## A15 Ta₃Au, uniaxially strained by -0.5% along [001]
PBEsol+SOC results
theoretical band-gap energy: 0.00 eV
measured: unstrained Ta3Au (A15, Pm-3n): band gap = 0 eV (a metal, no gap)

## rhombohedral intermetallic AgLaPtAu (R3m, #160)
BEEF-vdW results
formation energy per atom: -0.66 eV/atom

## trigonal titanium niobium gallium nitride Ti₃NbGa₂N₂ (P3m1, #156)
PBEsol results
atomic volume: 12.9 Å^3/atom

## tetragonal Al₃P₂As (I4̄m2, #119), (110)-plane biaxial strain: -0.5%
PET-OMat-S (machine-learned potential) results
directionally averaged lattice thermal conductivity κ_L at 300 K: 43.87 W/m-K
phonon thermal conductivity perpendicular to the c-axis at 300 K: 49.82 W/m-K
phonon thermal conductivity along the c-axis at 300 K: 31.96 W/m-K
average lattice thermal conductivity of the isotopically pure crystal at 300 K: 43.87 W/m-K